TiPbS2Se2 (P3m1), on the lattice of SnTiS2Se2
functional: r2SCAN+rVV10
avg. NN distance rNN: 2.585 Å
avg. NN distance at the Pb site (6 neighbors): 2.695 Å

Sn2AsS (R-3m), -3.6% uniaxial strain along [11-20]
functional: HSE06
remark: without LO-TO splitting
highest optical phonon frequency at Γ: 163 1/cm

ordered RbGaSi0.5Ge0.5 (P-6m2), +2% biaxial strain in the (0001) plane
functional: HSE06
cell parameter a: 4.306 Å
length of lattice vector c: 11.59 Å
density: 3.667 g/cm^3
avg. NN distance rNN: 2.928 Å
shortest Ge–neighbor distance in the first coordination shell: 2.486 Å
largest Ge–ligand distance in the first coordination shell: 2.486 Å

PbSi3CGe3 (R3m)
functional: r2SCAN-L
N(E) within ~0.2 eV of EF: 0.044 states/eV per atom

TiNbCN (R3m)
functional: LDA
mean atomic volume: 10.0 A^3/atom

Ga3AlCaO7 (P1), -1% uniaxial strain along [010]
functional: r²SCAN
remark: without LO-TO splitting
highest optical phonon frequency at Γ: 879 1/cm

Ca3Al2As4 (C2/c), +2.4% biaxial strain in the (010) plane
functional: PET-MAD-S 1.6 (machine-learned potential)
wavenumber of the lowest-lying optical phonon at the Brillouin zone centre (negative if imaginary): 57.84 1/cm

AlGa2PSb2 (P3m1), -2% biaxial strain in the (10-10) plane
functional: HSE06
mean atomic volume: 25.4 A^3/atom

SnCu2 (P-3m1)
functional: PBEsol
formation enthalpy: 0.14 eV atom⁻¹

ordered Mg0.25Cd0.75Te0.25S0.5Se0.25 (Pm)
functional: optB88-vdW
remark: doubtful: it includes the strain energy of another functional's geometry
formation enthalpy: -0.79 eV atom⁻¹

SnInAu2Ba (I-4m2)
functional: PET-MAD-S 1.6 (machine-learned potential)
G_VRH: 20.62 GPa
Young's modulus (Voigt–Reuss–Hill average): 55.58 GPa
elastic constant C11: 89.35 GPa
elastic constant C12: 34.71 GPa
elastic constant C13: 55.48 GPa
elastic constant C33: 78.95 GPa

MoVNb2 (C2)
functional: HSE06
N(E) within ~0.4 eV of EF: 0.794 states/eV per atom
V3Mo–Nb3Mo mixing energy (Immm endmembers as reference): 33.66 meV per atom

WKCs2F6 (Fm-3m)
functional: r2SCAN+D3(BJ)+SOC
mean atomic volume: 19.1 A^3/atom

MnHf3O (Pm-3m)
functional: AM05
N(E) within ~0.2 eV of EF: 0.618 states/eV per atom
spin polarisation near the Fermi level: -13.75 %
G_VRH: 88.22 GPa
Young's modulus (Voigt–Reuss–Hill average): 222.7 GPa
elastic constant C11: 293.0 GPa
elastic constant C12: 87.71 GPa

SnCsSb (R3m)
functional: PET-OMat-S+D3(BJ) (machine-learned potential)
G_VRH: 13.26 GPa
Young's modulus (Voigt–Reuss–Hill average): 33.36 GPa
elastic constant C11: 40.53 GPa
elastic constant C12: 15.57 GPa
elastic constant C13: 12.80 GPa
elastic constant C33: 42.75 GPa

CoCaS2O8 (C2/m)
functional: PBEsol
magnetization M: 0.25 μB/atom